{"compound": "Fe2RhCu", "space_group": "P4/mmm", "method": "r2SCAN", "mean Bader basin volume (Fe) [Å³]": 11.0, "mean Bader basin volume (Rh) [Å³]": 16.4, "mean Bader basin volume (Cu) [Å³]": 11.7}
{"compound": "TiPb9O11", "space_group": "P4, no. 75", "method": "r2SCAN+rVV10", "mean Bader basin volume (Pb) [Å³]": 24.1, "mean Bader basin volume (Ti) [Å³]": 7.7, "mean Bader basin volume (O) [Å³]": 14.2}
{"compound": "Ni12Er2P7", "space_group": "P-6, no. 174", "method": "r2SCAN", "mean Bader basin volume (Er) [Å³]": 13.7, "mean Bader basin volume (Ni) [Å³]": 10.5, "mean Bader basin volume (P) [Å³]": 14.3}
{"compound": "Co2CdCsCl8", "space_group": "P-1, no. 2", "method": "r2SCAN+U+rVV10", "mean Bader basin volume (Cs) [Å³]": 36.0, "mean Bader basin volume (Cd) [Å³]": 15.8, "mean Bader basin volume (Co) [Å³]": 12.1, "mean Bader basin volume (Cl) [Å³]": 29.7}
{"compound": "Tl2ThI2Br4", "space_group": "C2/m", "method": "r2SCAN+rVV10", "mean Bader basin volume (Tl) [Å³]": 34.4, "mean Bader basin volume (Th) [Å³]": 21.5, "mean Bader basin volume (I) [Å³]": 48.3, "mean Bader basin volume (Br) [Å³]": 38.7}
{"compound": "Eu2Tc2O7", "space_group": "Fd-3m", "method": "r2SCAN", "mean Bader basin volume (Eu) [Å³]": 15.2, "mean Bader basin volume (Tc) [Å³]": 10.5, "mean Bader basin volume (O) [Å³]": 12.5}
{"compound": "GaIr4Sr2Si3", "space_group": "P-4m2, no. 115", "method": "r2SCAN", "mean Bader basin volume (Sr) [Å³]": 16.2, "mean Bader basin volume (Ir) [Å³]": 24.0, "mean Bader basin volume (Ga) [Å³]": 13.0, "mean Bader basin volume (Si) [Å³]": 12.3}
{"compound": "cadmium(II) sulfate", "space_group": "Cmcm, no. 63", "method": "r2SCAN", "mean Bader basin volume (Cd) [Å³]": 14.3, "mean Bader basin volume (S) [Å³]": 3.6, "mean Bader basin volume (O) [Å³]": 15.0}
{"compound": "calcium hexafluoroarsenate", "space_group": "P-4m2, no. 115", "method": "r2SCAN+rVV10", "mean Bader basin volume (Ca) [Å³]": 11.8, "mean Bader basin volume (As) [Å³]": 5.1, "mean Bader basin volume (F) [Å³]": 14.5}
{"compound": "RhFe5Ta6", "space_group": "Immm, no. 71", "method": "r2SCAN", "mean Bader basin volume (Ta) [Å³]": 14.6, "mean Bader basin volume (Fe) [Å³]": 13.9, "mean Bader basin volume (Rh) [Å³]": 18.7}
{"compound": "AlGaPb2S5", "space_group": "Cmc21, no. 36", "method": "r2SCAN", "mean Bader basin volume (Pb) [Å³]": 24.3, "mean Bader basin volume (Ga) [Å³]": 12.2, "mean Bader basin volume (Al) [Å³]": 5.1, "mean Bader basin volume (S) [Å³]": 27.3}
{"compound": "Ni2GeF8", "space_group": "C2/m, no. 12", "method": "r2SCAN+U", "mean Bader basin volume (Ni) [Å³]": 9.0, "mean Bader basin volume (Ge) [Å³]": 5.4, "mean Bader basin volume (F) [Å³]": 12.4}
{"compound": "Ga2GeBr8", "space_group": "C2/m, no. 12", "method": "r2SCAN+rVV10", "mean Bader basin volume (Ga) [Å³]": 12.6, "mean Bader basin volume (Ge) [Å³]": 17.8, "mean Bader basin volume (Br) [Å³]": 37.8}
{"compound": "potassium lutetium diphosphate", "space_group": "P21/c, no. 14", "method": "r2SCAN", "mean Bader basin volume (K) [Å³]": 21.4, "mean Bader basin volume (Lu) [Å³]": 11.9, "mean Bader basin volume (P) [Å³]": 2.8, "mean Bader basin volume (O) [Å³]": 17.3}
{"compound": "GdCsS2", "space_group": "R-3m, no. 166", "method": "r2SCAN+rVV10", "mean Bader basin volume (Cs) [Å³]": 35.4, "mean Bader basin volume (Gd) [Å³]": 17.0, "mean Bader basin volume (S) [Å³]": 32.4}
{"compound": "Ga2MgSrSi", "space_group": "Imm2, no. 44", "method": "r2SCAN", "mean Bader basin volume (Sr) [Å³]": 19.6, "mean Bader basin volume (Mg) [Å³]": 7.0, "mean Bader basin volume (Ga) [Å³]": 25.4, "mean Bader basin volume (Si) [Å³]": 30.3}
{"compound": "VAg3Cl2F6", "space_group": "C2/m, no. 12", "method": "r2SCAN", "mean Bader basin volume (Ag) [Å³]": 20.2, "mean Bader basin volume (V) [Å³]": 5.8, "mean Bader basin volume (Cl) [Å³]": 26.3, "mean Bader basin volume (F) [Å³]": 13.6}
{"compound": "Sc3Au4Ge2Si2", "space_group": "Immm", "method": "r2SCAN", "mean Bader basin volume (Sc) [Å³]": 11.9, "mean Bader basin volume (Au) [Å³]": 21.9, "mean Bader basin volume (Ge) [Å³]": 22.5, "mean Bader basin volume (Si) [Å³]": 14.3}
{"compound": "PtIrRh", "space_group": "P3m1, no. 156", "method": "r2SCAN", "mean Bader basin volume (Rh) [Å³]": 13.4, "mean Bader basin volume (Ir) [Å³]": 14.6, "mean Bader basin volume (Pt) [Å³]": 15.2}
{"compound": "Sn4Ir3", "space_group": "R-3m, no. 166", "method": "r2SCAN", "mean Bader basin volume (Ir) [Å³]": 22.6, "mean Bader basin volume (Sn) [Å³]": 18.6}
{"compound": "Ca(ClO4)2·4H2O", "space_group": "P-1, no. 2", "method": "r2SCAN+rVV10", "mean Bader basin volume (Ca) [Å³]": 11.6, "mean Bader basin volume (H) [Å³]": 1.9, "mean Bader basin volume (Cl) [Å³]": 5.3, "mean Bader basin volume (O) [Å³]": 16.1}
{"compound": "Al3MoSc4", "space_group": "I4/mmm, no. 139", "method": "r2SCAN", "mean Bader basin volume (Sc) [Å³]": 12.0, "mean Bader basin volume (Mo) [Å³]": 28.1, "mean Bader basin volume (Al) [Å³]": 25.5}
{"compound": "UTl2RbBr8", "space_group": "P2/m, no. 10", "method": "r2SCAN+rVV10", "mean Bader basin volume (Rb) [Å³]": 30.3, "mean Bader basin volume (Tl) [Å³]": 33.5, "mean Bader basin volume (U) [Å³]": 18.7, "mean Bader basin volume (Br) [Å³]": 39.7}
{"compound": "GaCu2Ca5", "space_group": "I4/mcm, no. 140", "method": "r2SCAN", "mean Bader basin volume (Ca) [Å³]": 17.5, "mean Bader basin volume (Cu) [Å³]": 36.1, "mean Bader basin volume (Ga) [Å³]": 59.9}
{"compound": "In3PtRh2", "space_group": "P-3m1, no. 164", "method": "r2SCAN", "mean Bader basin volume (Rh) [Å³]": 18.1, "mean Bader basin volume (Pt) [Å³]": 20.6, "mean Bader basin volume (In) [Å³]": 14.8}
{"compound": "ZrTi2Au", "space_group": "Ama2", "method": "r2SCAN", "mean Bader basin volume (Zr) [Å³]": 17.0, "mean Bader basin volume (Ti) [Å³]": 13.3, "mean Bader basin volume (Au) [Å³]": 28.6}
{"compound": "platinum monosulfide", "space_group": "P42/m, no. 84", "method": "r2SCAN", "mean Bader basin volume (Pt) [Å³]": 18.7, "mean Bader basin volume (S) [Å³]": 15.7}
{"compound": "Rh2SiSb", "space_group": "Pmc21", "method": "r2SCAN", "mean Bader basin volume (Rh) [Å³]": 17.6, "mean Bader basin volume (Si) [Å³]": 12.6, "mean Bader basin volume (Sb) [Å³]": 18.3}
{"compound": "Pt5Ni7", "space_group": "Pmmm, no. 47", "method": "r2SCAN", "mean Bader basin volume (Ni) [Å³]": 10.3}
{"compound": "La2Pd2Pt6P", "space_group": "Amm2", "method": "r2SCAN", "mean Bader basin volume (La) [Å³]": 19.9, "mean Bader basin volume (Pd) [Å³]": 16.8, "mean Bader basin volume (Pt) [Å³]": 19.7, "mean Bader basin volume (P) [Å³]": 13.7}
{"compound": "Th6C3N2H", "space_group": "C2/m, no. 12", "method": "r2SCAN", "mean Bader basin volume (Th) [Å³]": 21.8, "mean Bader basin volume (C) [Å³]": 16.7, "mean Bader basin volume (N) [Å³]": 14.6, "mean Bader basin volume (H) [Å³]": 9.1}
{"compound": "Cs3Na(O2)4", "space_group": "I-42m", "method": "r2SCAN", "mean Bader basin volume (Cs) [Å³]": 36.0, "mean Bader basin volume (Na) [Å³]": 8.9, "mean Bader basin volume (O) [Å³]": 17.4}